Computed values

crystal & space group & case & functional & remark & result \\
\hline
Cu2ZnSiO4 & P-3m1 & - & DFT-PBE & - & density of states within about 0.2 eV of the Fermi energy 0.360 states/eV per atom; largest local magnetic moment (spin contribution) 0.000 μ_B \\
1T-TiSe2 & P-3m1 & -0.5% biaxial strain in the (0001) plane & DFT-r2SCAN & - & density of states within about 0.2 eV of the Fermi energy 0.248 states/eV per atom; Fermi-surface average of v_F 4.078 10⁵ m/s \\
NaCl-type ErS & - & +1.2% uniaxial strain along [001] & WC & not the ground state & density of states within about 0.2 eV of the Fermi energy 7.540 states/eV per atom; Fermi-surface average of v_F 0.307 10⁵ m/s; near-E_F spin polarization -97.51 %; largest local magnetic moment (spin contribution) 2.287 μ_B \\
Ta2WMo3 & Amm2 & +2.25% shear strain between [001] and [100] & r2SCAN+rVV10 & - & density of states within about 0.2 eV of the Fermi energy 0.480 states/eV per atom \\